Calculated properties

Calculations on H abstraction from adsorbed Ir(acac)3, giving Ir(CH3C(O)CC(CH3)O)(acac)2* and H*, on iridium(211) bearing an H precoverage of 5.5 nm⁻² (1.82 nm² cell, acac: acetylacetonate) with rev-vdW-DF2 yield a C-H bond length in the transition state (breaking bond) of 1.65 angstrom, an absolute value of the transition-state imaginary frequency, frozen slab of 919 cm⁻¹, a net atomic Bader charges summed over the adsorbate in the transition state of -0.07 e and a zero-point energy contribution to the forward activation barrier of -0.22 eV.